First-principles data

SiH3(NiPr2)/Si(100)-(2×1) with OH and H on opposite ends of each dimer and every OH on the same side of the row, molecularly adsorbed at 0.85 per nm² | ωB97M-V//r2SCAN+rVV10 (remark: not checked against measurements) | energy of adsorption, negative when adsorption is favorable: -0.75 eV
WCl5 on amorphous Al2O3 with 7.2 OH/nm², molecularly adsorbed at 0.90 per nm² | ωB97M-V//r2SCAN+rVV10 (remark: not checked against measurements; one small patch, and a learned potential made the glass; the surface is metastable, as it has a lower form) | energy of adsorption, negative when adsorption is favorable: -2.20 eV
(benzene)(1,3-cyclohexadiene)ruthenium adsorbed on amorphous SiO2 with 4.1 OH per nm², coverage 0.69 per nm², intact | ωB97M-V//r2SCAN+rVV10 (remark: the same calculation in r2SCAN+rVV10 missed its lab check; one small patch, and a learned potential made the glass; the surface is metastable, as it has a lower form) | energy of adsorption, negative when adsorption is favorable: -1.16 eV
CHF3 adsorbed on the fluorinated m-HfO2(-111) surface with a surface F density of 18.3 nm⁻², molecularly adsorbed at 0.76 per nm² | ωB97M-V//r2SCAN+rVV10 (remark: not checked against measurements; the surface is metastable, as it has a lower form) | energy of adsorption, negative when adsorption is favorable: -0.42 eV